Calculated properties

crystal & space group & method & result \\
\hline
Ca₂PtAl₃ & R-3m & r²SCAN & calcium electric field gradient (V_zz) 0.16 ×10²¹ V/m²; (V_xx − V_yy)/V_zz at the Ca site 0.00; magnitude of the Ca quadrupole coupling constant 0.160 MHz; highest zero-field quadrupole resonance frequency of the Ca nuclei 0.034 MHz; aluminum electric field gradient (V_zz) -0.90 ×10²¹ V/m²; (V_xx − V_yy)/V_zz at the Al site 0.61 \\
Ag₂PtF₆ & R-3 & r2SCAN+rVV10 & silver electric field gradient (V_zz) 3.44 ×10²¹ V/m²; (V_xx − V_yy)/V_zz at the Ag site 0.00; fluorine electric field gradient (V_zz) 19.6 ×10²¹ V/m²; (V_xx − V_yy)/V_zz at the F site 0.03 \\
CaPdZn & C2/m & r²SCAN & calcium electric field gradient (V_zz) 0.54 ×10²¹ V/m²; (V_xx − V_yy)/V_zz at the Ca site 0.97; magnitude of the Ca quadrupole coupling constant 0.534 MHz; highest zero-field quadrupole resonance frequency of the Ca nuclei 0.103 MHz; palladium electric field gradient (V_zz) -6.16 ×10²¹ V/m²; (V_xx − V_yy)/V_zz at the Pd site 0.79 \\
CeGaTe₂ & P2₁/m & r2SCAN+rVV10 & gallium electric field gradient (V_zz) -9.87 ×10²¹ V/m²; (V_xx − V_yy)/V_zz at the Ga site 0.34; magnitude of the Ga quadrupole coupling constant 40.8 MHz; highest zero-field quadrupole resonance frequency of the Ga nuclei 20.8 MHz \\
GdFeO3-type SmTiO₃ & - & r2SCAN+U & titanium electric field gradient (V_zz) 6.72 ×10²¹ V/m²; (V_xx − V_yy)/V_zz at the Ti site 0.67; magnitude of the Ti quadrupole coupling constant 40.2 MHz; highest zero-field quadrupole resonance frequency of the Ti nuclei 8.20 MHz \\
Nb₃Mo₂Pd & P4/mmm & r²SCAN & molybdenum electric field gradient (V_zz) 2.22 ×10²¹ V/m²; (V_xx − V_yy)/V_zz at the Mo site 0.00; magnitude of the Mo quadrupole coupling constant 1.18 MHz; highest zero-field quadrupole resonance frequency of the Mo nuclei 0.354 MHz; palladium electric field gradient (V_zz) -5.27 ×10²¹ V/m²; (V_xx − V_yy)/V_zz at the Pd site 0.00 \\
Pd₃Zn & P6₃/mmc & r²SCAN & palladium electric field gradient (V_zz) -0.86 ×10²¹ V/m²; (V_xx − V_yy)/V_zz at the Pd site 0.39; magnitude of the Pd quadrupole coupling constant 13.7 MHz; highest zero-field quadrupole resonance frequency of the Pd nuclei 3.98 MHz; zinc electric field gradient (V_zz) 0.19 ×10²¹ V/m²; (V_xx − V_yy)/V_zz at the Zn site 0.00 \\
FrLiAm₂O₄ & Cmcm & r²SCAN & francium electric field gradient (V_zz) 22.8 ×10²¹ V/m²; (V_xx − V_yy)/V_zz at the Fr site 0.66; lithium electric field gradient (V_zz) 0.25 ×10²¹ V/m²; (V_xx − V_yy)/V_zz at the Li site 0.42; magnitude of the Li quadrupole coupling constant 0.238 MHz; highest zero-field quadrupole resonance frequency of the Li nuclei 0.123 MHz \\
Nb₂O₃ & C2/c & r²SCAN & niobium electric field gradient (V_zz) 3.07 ×10²¹ V/m²; (V_xx − V_yy)/V_zz at the Nb site 0.86; magnitude of the Nb quadrupole coupling constant 23.8 MHz; highest zero-field quadrupole resonance frequency of the Nb nuclei 3.71 MHz \\
TlCoVCl₆ & C2 & r2SCAN+U+rVV10 & thallium electric field gradient (V_zz) -6.31 ×10²¹ V/m²; (V_xx − V_yy)/V_zz at the Tl site 0.16; cobalt electric field gradient (V_zz) 8.00 ×10²¹ V/m²; (V_xx − V_yy)/V_zz at the Co site 0.37; magnitude of the Co quadrupole coupling constant 81.3 MHz; highest zero-field quadrupole resonance frequency of the Co nuclei 17.2 MHz \\
CoPdGe4 & R-3m & r²SCAN & cobalt electric field gradient (V_zz) 0.19 ×10²¹ V/m²; (V_xx − V_yy)/V_zz at the Co site 0.00; magnitude of the Co quadrupole coupling constant 1.96 MHz; highest zero-field quadrupole resonance frequency of the Co nuclei 0.419 MHz; palladium electric field gradient (V_zz) -0.58 ×10²¹ V/m²; (V_xx − V_yy)/V_zz at the Pd site 0.00 \\
Bi₃SbTe₂ & C2/c & r2SCAN+rVV10 & antimony electric field gradient (V_zz) 5.32 ×10²¹ V/m²; (V_xx − V_yy)/V_zz at the Sb site 0.63; magnitude of the Sb quadrupole coupling constant 69.8 MHz; highest zero-field quadrupole resonance frequency of the Sb nuclei 19.6 MHz \\
SrPdZrTe₃ & P2₁/m & r2SCAN+rVV10 & strontium electric field gradient (V_zz) 2.51 ×10²¹ V/m²; (V_xx − V_yy)/V_zz at the Sr site 0.08; magnitude of the Sr quadrupole coupling constant 18.5 MHz; highest zero-field quadrupole resonance frequency of the Sr nuclei 3.08 MHz; palladium electric field gradient (V_zz) 1.90 ×10²¹ V/m²; (V_xx − V_yy)/V_zz at the Pd site 0.18 \\
Sr₂Rh₃Ga & R-3m & r²SCAN & gallium electric field gradient (V_zz) -7.81 ×10²¹ V/m²; (V_xx − V_yy)/V_zz at the Ga site 0.00; magnitude of the Ga quadrupole coupling constant 32.3 MHz; highest zero-field quadrupole resonance frequency of the Ga nuclei 16.1 MHz \\
CaAg₄ZnIn₂ & R-3m & r²SCAN & calcium electric field gradient (V_zz) -0.26 ×10²¹ V/m²; (V_xx − V_yy)/V_zz at the Ca site 0.00; magnitude of the Ca quadrupole coupling constant 0.259 MHz; highest zero-field quadrupole resonance frequency of the Ca nuclei 0.056 MHz; zinc electric field gradient (V_zz) 0.26 ×10²¹ V/m²; (V_xx − V_yy)/V_zz at the Zn site 0.00 \\
NiRhPtZn & I-4m2 & r²SCAN & zinc electric field gradient (V_zz) -1.51 ×10²¹ V/m²; (V_xx − V_yy)/V_zz at the Zn site 0.00; magnitude of the Zn quadrupole coupling constant 4.46 MHz; highest zero-field quadrupole resonance frequency of the Zn nuclei 1.34 MHz \\
ZnAl & P4/nmm & r²SCAN & zinc electric field gradient (V_zz) -0.95 ×10²¹ V/m²; (V_xx − V_yy)/V_zz at the Zn site 0.00; magnitude of the Zn quadrupole coupling constant 2.81 MHz; highest zero-field quadrupole resonance frequency of the Zn nuclei 0.844 MHz; aluminum electric field gradient (V_zz) 0.42 ×10²¹ V/m²; (V_xx − V_yy)/V_zz at the Al site 0.00 \\
Ca₁₂Ni₆Ga & Im-3 & r²SCAN & calcium electric field gradient (V_zz) 1.99 ×10²¹ V/m²; (V_xx − V_yy)/V_zz at the Ca site 0.20; magnitude of the Ca quadrupole coupling constant 1.96 MHz; highest zero-field quadrupole resonance frequency of the Ca nuclei 0.418 MHz; nickel electric field gradient (V_zz) 1.87 ×10²¹ V/m²; (V_xx − V_yy)/V_zz at the Ni site 0.33 \\
Hf₂RuAu₃ & P4mm & r²SCAN & ruthenium electric field gradient (V_zz) -17.8 ×10²¹ V/m²; (V_xx − V_yy)/V_zz at the Ru site 0.00; magnitude of the Ru quadrupole coupling constant 197 MHz; highest zero-field quadrupole resonance frequency of the Ru nuclei 59.2 MHz \\
KCrBrCl₂ & P4/mmm & r2SCAN+U+rVV10 & potassium electric field gradient (V_zz) 0.46 ×10²¹ V/m²; (V_xx − V_yy)/V_zz at the K site 0.00; magnitude of the K quadrupole coupling constant 0.666 MHz; highest zero-field quadrupole resonance frequency of the K nuclei 0.333 MHz; bromine electric field gradient (V_zz) 23.2 ×10²¹ V/m²; (V_xx − V_yy)/V_zz at the Br site 0.00 \\
Cu₂PuO₂(PO₄)₂ & C2/m & r2SCAN+U & copper electric field gradient (V_zz) -14.8 ×10²¹ V/m²; (V_xx − V_yy)/V_zz at the Cu site 0.15; magnitude of the Cu quadrupole coupling constant 78.7 MHz; highest zero-field quadrupole resonance frequency of the Cu nuclei 39.5 MHz; phosphorus electric field gradient (V_zz) -2.57 ×10²¹ V/m²; (V_xx − V_yy)/V_zz at the P site 0.61 \\
C₅H₄BF₃N₂O₃ & Pca2₁ & r2SCAN+rVV10 & boron electric field gradient (V_zz) 0.44 ×10²¹ V/m²; (V_xx − V_yy)/V_zz at the B site 0.12; magnitude of the B quadrupole coupling constant 0.435 MHz; highest zero-field quadrupole resonance frequency of the B nuclei 0.218 MHz \\
Ca₂Mg & I4/mmm & r²SCAN & calcium electric field gradient (V_zz) -0.11 ×10²¹ V/m²; (V_xx − V_yy)/V_zz at the Ca site 0.00; magnitude of the Ca quadrupole coupling constant 0.111 MHz; highest zero-field quadrupole resonance frequency of the Ca nuclei 0.024 MHz; magnesium electric field gradient (V_zz) 0.09 ×10²¹ V/m²; (V_xx − V_yy)/V_zz at the Mg site 0.00 \\
Fr2KGaCl6 & Fm-3m & r2SCAN+rVV10 & francium electric field gradient (V_zz) 0.00 ×10²¹ V/m²; potassium electric field gradient (V_zz) 0.00 ×10²¹ V/m²; gallium electric field gradient (V_zz) 0.00 ×10²¹ V/m²; chlorine electric field gradient (V_zz) 12.6 ×10²¹ V/m²; (V_xx − V_yy)/V_zz at the Cl site 0.00; magnitude of the Cl quadrupole coupling constant 24.8 MHz \\
RbKPtP2 & Cmcm & r2SCAN+rVV10 & rubidium electric field gradient (V_zz) -6.51 ×10²¹ V/m²; (V_xx − V_yy)/V_zz at the Rb site 0.73; magnitude of the Rb quadrupole coupling constant 21.0 MHz; highest zero-field quadrupole resonance frequency of the Rb nuclei 11.4 MHz; potassium electric field gradient (V_zz) 2.52 ×10²¹ V/m²; (V_xx − V_yy)/V_zz at the K site 0.85 \\
Ti₄AuAlN₂ & P-6m2 & r²SCAN & aluminum electric field gradient (V_zz) -4.20 ×10²¹ V/m²; (V_xx − V_yy)/V_zz at the Al site 0.00; magnitude of the Al quadrupole coupling constant 14.9 MHz; highest zero-field quadrupole resonance frequency of the Al nuclei 4.47 MHz; nitrogen electric field gradient (V_zz) -0.01 ×10²¹ V/m² \\
La₃RhIn₃Si₂ & P-62m & r²SCAN & lanthanum electric field gradient (V_zz) -3.14 ×10²¹ V/m²; (V_xx − V_yy)/V_zz at the La site 0.45; magnitude of the La quadrupole coupling constant 15.6 MHz; highest zero-field quadrupole resonance frequency of the La nuclei 3.28 MHz; rhodium electric field gradient (V_zz) 4.97 ×10²¹ V/m²; (V_xx − V_yy)/V_zz at the Rh site 0.00 \\
AcInSn₂Br₈ & P-1 & r2SCAN+rVV10 & indium electric field gradient (V_zz) -2.98 ×10²¹ V/m²; (V_xx − V_yy)/V_zz at the In site 0.50; magnitude of the In quadrupole coupling constant 55.6 MHz; highest zero-field quadrupole resonance frequency of the In nuclei 9.08 MHz; actinium electric field gradient (V_zz) -8.99 ×10²¹ V/m²; (V_xx − V_yy)/V_zz at the Ac site 0.18 \\
Hg₂GaCl & P2₁/m & r2SCAN+rVV10 & gallium electric field gradient (V_zz) -5.43 ×10²¹ V/m²; (V_xx − V_yy)/V_zz at the Ga site 0.07; magnitude of the Ga quadrupole coupling constant 22.4 MHz; highest zero-field quadrupole resonance frequency of the Ga nuclei 11.2 MHz; chlorine electric field gradient (V_zz) 1.68 ×10²¹ V/m²; (V_xx − V_yy)/V_zz at the Cl site 0.03 \\
Rb2SrZn2S4 & C2/m & r2SCAN+rVV10 & rubidium electric field gradient (V_zz) -1.36 ×10²¹ V/m²; (V_xx − V_yy)/V_zz at the Rb site 0.14; magnitude of the Rb quadrupole coupling constant 4.38 MHz; highest zero-field quadrupole resonance frequency of the Rb nuclei 2.20 MHz; strontium electric field gradient (V_zz) 8.30 ×10²¹ V/m²; (V_xx − V_yy)/V_zz at the Sr site 0.16 \\
γ-Na₂BeF₄ & Pnma & r²SCAN & beryllium electric field gradient (V_zz) 0.075 ×10²¹ V/m²; (V_xx − V_yy)/V_zz at the Be site 0.82; magnitude of the Be quadrupole coupling constant 0.096 MHz; highest zero-field quadrupole resonance frequency of the Be nuclei 0.053 MHz \\
V₅Zn & C2/m & r²SCAN & zinc electric field gradient (V_zz) 0.80 ×10²¹ V/m²; (V_xx − V_yy)/V_zz at the Zn site 0.89; magnitude of the Zn quadrupole coupling constant 2.36 MHz; highest zero-field quadrupole resonance frequency of the Zn nuclei 0.636 MHz \\